Simulation summary

compound  symmetry  case  theory  remark  formation energy relative to that of H's most stable site (extreme Al-rich limit, where a native defect costs no energy) [eV]  formation energy relative to that of H's most stable site (extreme Ti-rich limit, where a native defect costs no energy) [eV]  formation energy relative to that of H's most stable site (chemical potentials midway between their two extremes) [eV]
Al3Ti  I4/mmm  interstitial H next to a vacancy of Ti, D022 structure  RPBE  not checked against measurements  0.45  2.25  1.35